When KBeInF4 (space group P2_1/m, monoclinic) is calculated with r2SCAN + SOC, the valence spin splitting is 0.00 meV, the valence spin splitting coefficient α is 0.00 eV Å, the conduction spin splitting is 0.00 meV and the conduction spin splitting coefficient α is 0.00 eV Å.
We ran r2SCAN + SOC on CaZn3F8 (space group Cm, monoclinic) and found that its valence spin splitting is 3 meV and its conduction spin splitting is 0.00 meV.
We ran r2SCAN + SOC on Mg3Nb6O11 (space group P-3m1, trigonal) and found that its valence spin splitting is 0.00 meV, its valence spin splitting coefficient α is 0.00 eV Å, its conduction spin splitting is 0.00 meV and its conduction spin splitting coefficient α is 0.00 eV Å.
When Li2Pd(SO4)2 (space group P-1) is calculated with r2SCAN + SOC, the valence spin splitting is 0.00 meV, the valence spin splitting coefficient α is 0.00 eV Å, the conduction spin splitting is 0.00 meV and the conduction spin splitting coefficient α is 0.00 eV Å.
When BaNb2O3(PO4)2 (space group R-3c, rhombohedral) is calculated with r2SCAN + SOC, the valence spin splitting is 0.00 meV, the valence spin splitting coefficient α is 0.00 eV Å, the conduction spin splitting is 0.00 meV and the conduction spin splitting coefficient α is 0.00 eV Å.
When RuSbAs (space group Pmn21) is calculated with r2SCAN + SOC, the valence spin splitting is 74 meV and the conduction spin splitting is 47 meV.
We ran r2SCAN + SOC on LiTlHgF4 (space group P2_1/m, monoclinic) and found that its valence spin splitting is 0.00 meV, its valence spin splitting coefficient α is 0.00 eV Å, its conduction spin splitting is 0.00 meV and its conduction spin splitting coefficient α is 0.00 eV Å.
When AgSnVO5 (space group C2/c, monoclinic) is calculated with r2SCAN + SOC, the valence spin splitting is 0.00 meV, the valence spin splitting coefficient α is 0.00 eV Å, the conduction spin splitting is 0.00 meV and the conduction spin splitting coefficient α is 0.00 eV Å.